Computed values

| compound | space group | case | theory | remark | result |
|---|---|---|---|---|---|
| WC-type MoN | P-6m2 | - | LDA | without LO-TO splitting | highest zone-center phonon 527 cm-1 |
| LuBiO3 | R-3 | at 8 GPa | PBE0 | - | calculated smallest direct gap 4.307 eV |
| cubic calcium scandium oxide (CaSc2O4) | Fd-3m | - | AM05 | - | electron effective mass 0.86 m_e |
| rhombohedral zirconium(II) fluoride (ZrF2) | R3m | - | PET-MAD-S 1.6+D3(BJ) (machine-learned potential) | - | highest zone-centre vibration of the computed cell 470.2 cm⁻¹ |
| InSnBi | F-43m | - | PET-OMAD-S (machine-learned potential) | - | volume 32.4 Å³/atom |
| orthorhombic Al6FeMn3 | Amm2 | - | PBEsol | - | formation energy -0.24 eV/atom |
| trigonal Zn3BeSSe3 | P3m1 | - | r2SCAN | - | density 4.785 g/cm³; mean distance to the nearest neighbour 2.329 Å; lattice constant a 3.861 Å; lattice constant c 12.74 Å; mean distance from the Be site to its 4 nearest neighbours 2.308 Å |
| Ni3In2Ge | P6/mmm | - | HSE06 | - | lowest optical phonon at the zone centre (negative if imaginary) 32.64 cm⁻¹ |